| Crystal | Space group | Method | Width of hyperbolic range [eV] | Mean interband ε2 from 800 to 2500 nm |
|---|---|---|---|---|
| Pt₇ZnSi₂ | #139 | DFT (r2SCAN) | 0.00 | 51 |
| MnRh3Zn3 | R-3m | DFT (r2SCAN) | 0.00 | 28 |
| AuGa | #63 | DFT (r2SCAN) | 0.00 | 26 |
| Pd8Pt2Sn | C2/m | DFT (r2SCAN) | 0.00 | 62 |
| IrIn | #12 | DFT (r2SCAN) | 0.00 | 37 |
| Au₆GaSb₂ | #12 | DFT (r2SCAN) | 0.00 | 61 |
| Mg₃Rh₂CuIn₃ | #189 | DFT (r2SCAN) | 0.00 | 49 |
| Sc2Cu2Zn15 | R-3m | DFT (r2SCAN) | 0.00 | 47 |
| La₃Rh₄In₄ | #71 | DFT (r2SCAN) | 0.00 | 40 |
| LaZn4Ga2 | Cmmm | DFT (r2SCAN) | 0.00 | 29 |
| Ta₂Nb₃Mo₃ | #71 | DFT (r2SCAN) | 0.00 | 41 |
| CaIn3Bi4 | C2/m | r2SCAN+rVV10 | 0.00 | 61 |
| Ca₃CuAl₃ | #12 | DFT (r2SCAN) | 0.00 | 29 |
| platinum ditelluride (PtTe₂) | #164 | r2SCAN+rVV10 | 0.00 | 37 |
| Ni₅Cu₂Ga₂ | #12 | DFT (r2SCAN) | 0.00 | 47 |
| Sr3Au4Sn4 | Immm | DFT (r2SCAN) | 0.00 | 31 |